Q: What does HSE06 give for a Zn atom occupying an In lattice site adjacent to a N atom occupying an O lattice site in bixbyite indium oxide (charge -1, spin 1/2, on the In site with 6 O at a mean 2.19 Å, about C1 symmetry, nucleus: In with 1 N at 2.11 Å and 5 O at 2.20 to 2.23 Å, 2.11 Å from the atom with the most spin) (remark: the isotropic part lacks core polarization)?
A: The isotropic ¹¹⁵In hyperfine coupling a is -223 MHz and the axial ¹¹⁵In hyperfine coupling b (A∥ = a + 2b) is -2.83 MHz.

Task: estimate the HSE06 result for O on P's site next to S on P's site in zinc-blende InP (F-43m) (charge +1, spin 1/2, about Cs symmetry, nucleus: In with 1 O at 2.30 Å and 3 P at 2.57 to 2.59 Å, 3.74 Å from the atom with the most spin, mean of 2 alike) (remark: this charge is never the stable one; the isotropic part lacks core polarization).
Answer: isotropic ¹¹⁵In hyperfine coupling a 582 MHz and axial ¹¹⁵In hyperfine coupling b (A∥ = a + 2b) 23.5 MHz

Q: What does r2SCAN on HSE06 geometries give for In on Hf's site next to Lu on Hf's site in monoclinic HfO2 (P21/c) (charge -1, spin 1/2, about C1 symmetry, nucleus: In with 7 O at 2.11 to 2.38 Å, part of the defect, 2.28 Å from the atom with the most spin) (remark: this charge is never the stable one; the isotropic part lacks core polarization)?
A: The isotropic ¹¹⁵In hyperfine coupling a is -60.9 MHz and the axial ¹¹⁵In hyperfine coupling b (A∥ = a + 2b) is -1.12 MHz.

Q: What does HSE06 give for a Zn atom occupying a Ga lattice site adjacent to an In atom occupying a Ga lattice site in wurtzite gallium nitride (P63mc, hexagonal) (charge 0, spin 1/2, about Cs symmetry, nucleus: In with 4 N at 2.10 to 2.12 Å, part of the defect, 5.0 Å from the atom with the most spin) (remark: the isotropic part lacks core polarization)?
A: The isotropic ¹¹⁵In hyperfine coupling a is -100 MHz and the axial ¹¹⁵In hyperfine coupling b (A∥ = a + 2b) is 9.04 MHz.